DFT results

We ran HSE06 on a (11-20)-oriented surface of CsSbSn (No. 186) (9.0 Å film) and found that its calculated smallest direct gap is 0.972 eV.
When a (110)-oriented surface of Co2Hf3Si4 (No. 12) (10.7 Å film) is calculated with HSE06, the density of states within about 0.2 eV of the Fermi level is 0.378 states/eV per atom.
We ran HSE06 on BeOsSi (No. 107) and found that its calculated smallest direct gap is 2.385 eV and its hole mass (harmonic mean over directions) is 0.294 m_e.
When Bi substituting for Sb in Pd6SiSb2 (P31m) (1 in 12) is calculated with r2SCAN+rVV10, the density of states within about 0.4 eV of the Fermi level is 0.319 states/eV per atom.
We ran r2SCAN on a (100)-oriented surface of beta-Cu4Ti (6.7 Å film) and found that its surface energy is 1.93 J/m2.
When the (010) surface of Ca2YAu2AgIn3 (Amm2) (6.8 Å film) is calculated with r2SCAN, the surface energy is 1.00 J/m2.
When N2Sc2Zr (No. 166) is calculated with PBEsol, the bulk modulus is 139 GPa.
We ran HSE06 on a (100)-oriented surface of ordered ZnS0.25Te0.75 (No. 121) (11.8 Å film) and found that its surface energy is 0.67 J/m2.
When a (10-11)-oriented surface of Ni4Zn (No. 166) (8.6 Å film) is calculated with HSE06 (remark: doubtful: the cells may be in different spin or electronic states, so their differences needn't come from the stated change), the density of states within about 0.2 eV of the Fermi level is 0.292 states/eV per atom, the spin polarisation near the Fermi level is -20.65 % and the largest spin moment on one atom is 0.971 μB.
When a (001)-oriented surface of Br4I2K2Te (No. 12) (19.3 Å film) is calculated with r2SCAN, the electron affinity is 4.00 eV.
We ran v2-sregTM on the Ir_Pt defect in O6PtRa2Sc (No. 225) (1 in 4) (remark: doubtful) and found that its spin polarisation near the Fermi level is 12.93 % and its net spin moment of the cell is 2.352 μB.
We ran HSE06 on a nanosheet of SSe3Sn3 (No. 11) (1 layer) and found that its calculated band gap is 0.79 eV.
We ran HISS on a (101)-oriented surface of AgPdSn4 (No. 123) (3.8 Å film) (remark: doubtful) and found that its work function is 4.39 eV.
When a (010)-oriented surface of Li3O4Os (No. 12) (5.8 Å film) is calculated with HSE06 (remark: not the ground state; doubtful), the electron affinity is 3.78 eV.
We ran r2SCAN on a (001)-oriented surface of Ag4Cu (No. 63) (8.0 Å film) and found that its work function is 4.12 eV.
When InSb3S2Te4 (P1) is calculated with HSE06+D3(BJ), the electron effective mass is 0.29 m_e.
When the Sc_Ti defect in CoMnPtTi (No. 216) (1 in 8) is calculated with optPBE-vdW (remark: doubtful: it includes the strain energy of another functional's geometry), the substitution energy is -0.33 eV.
We ran PBEsol on the Cd_In defect (site 1 of 2) in AuIn3Mg12 (No. 123) (1 in 6) and found that its substitution energy is 0.18 eV.
When Pd substituting for Ca (site 1 of 2) in Ca3V2O8 (C2/m) (1 in 12) is calculated with HSE06, the lattice constant a is 10.03 Å, the lattice constant b is 5.522 Å, the lattice constant c is 6.673 Å and the change in volume per atom is -0.412 %.
When the Nb_Ti defect in ordered Hf0.75Ti0.25Al2 (No. 160) (1 in 4) is calculated with HSE06, the substitution energy is 0.15 eV.
When the F_O defect (site 15 of 15) in Al10Ge2O19 (No. 36) (1 in 38) is calculated with r2SCAN+D3(BJ), the net spin moment of the cell is 1 μB and the largest spin moment on one atom is 0.182 μB.
We ran PBEsol on the Vac_Mn (q = 0) defect in Al2Au4Mn (No. 139) (28-atom cell) (remark: doubtful) and found that its net spin moment of the cell is 3.869 μB.
When a (001)-oriented surface of Cl2K (No. 12) (8.8 Å film) is calculated with HSE06, the mean distance to the nearest neighbour is 2.677 Å, the distance between the film's outermost nuclei is 7.419 Å and the shortest distance between two atoms is 2.224 Å.
When a (100)-oriented surface of ordered Cd0.5Hg0.5S (No. 115) (14.5 Å film) is calculated with r2SCAN, the ionization potential is 5.95 eV.
When the Sb_Bi defect in Ag5BiMg4 (No. 123) (1 in 4) is calculated with PBEsol (remark: doubtful), the density of states within about 0.4 eV of the Fermi level is 0.272 states/eV per atom.
When S3Se2TaTeZr2 (No. 8) is calculated with r2SCAN+rVV10, the volume is 24.1 Å³/atom.
We ran r2SCAN on a (100)-oriented surface of FrGaSSe (No. 2) (5.5 Å film) and found that its ionization potential is 4.93 eV.
We ran r2SCAN on InSb and found that its lattice constant a is 6.558 Å, its density is 5.571 g/cm³, its mean distance to the nearest neighbour is 2.840 Å and its mean distance from Sb to its 4 nearest neighbours is 2.840 Å. As measured, it has a = 6.479 Å (298 K) and a density of 5.775 g/cm³ (298 K).
When the (10-10) surface of ScV2B6 (P6/mmm) (18.1 Å film) is calculated with PBEsol, the surface energy is 4.27 J/m2.
When the Re_Co defect in Co3Si (No. 194) (1 in 18) is calculated with r2SCAN, the mean distance from the doped site to its 12 nearest neighbours is 2.496 Å and the change in volume per atom is 2.583 %.
When In2Lu6O5S7 (No. 1) is calculated with PBEsol, the formation energy is -2.15 eV/atom.
When a (0001) film of CrCo3 (about 8 Å thick, with Ni for the outermost Co) is calculated with LDA (remark: doubtful), the calculated band gap is 0.00 eV.